According to HISS, vacant O site near the boundary between non-crystalline HfO2 and non-crystalline InGa3Zn2O8 (a-InGa3Zn2O8 side, 1.4 Å from interface 1, local coordination 2 Ga + 1 Hf) (remark: one site in one model; the glass itself may hold the carrier; includes a wider rearrangement of the stack; not converged with the cell's size; a lower structure may be missing; the same calculation in HSE06 missed its lab check) has a thermodynamic transition level ε(+2/0) relative to the valence band maximum of amorphous InGa3Zn2O8 of 3.67 eV.
According to HSE06, vacant O site near the boundary between non-crystalline Al2O3 and non-crystalline InGa3Zn2O8 (z = 4.0 Å into a-Al2O3 (z = 0 at interface 2), bonding neighbors: 3 Al) (remark: one site in one model; one charge is only metastable; the defect moves or rebonds away from this site; a lower structure may be missing; this method missed its lab check) has a thermodynamic transition level ε(+2/+1) relative to the valence band maximum of amorphous InGa3Zn2O8 of 5.86 eV, a separation between the amorphous InGa3Zn2O8 conduction-band edge and the +2/+1 trap level, EC − Et of -3.00 eV, a thermodynamic transition level ε(+2/+1) relative to the valence band maximum of amorphous Al2O3 of 5.55 eV, a separation between the amorphous Al2O3 conduction-band edge and the +2/+1 trap level, EC − Et of -0.11 eV, a thermodynamic transition level ε(+2/0) relative to the valence band maximum of amorphous InGa3Zn2O8 of 4.32 eV and a separation between the amorphous InGa3Zn2O8 conduction-band edge and the +2/0 trap level, EC − Et of -1.46 eV.